{"compound": "Ag1 As1 Na2 S4", "space_group": "Pmn2₁, #31", "method": "DFT (r2SCAN)", "formation enthalpy [eV/atom]": -0.64}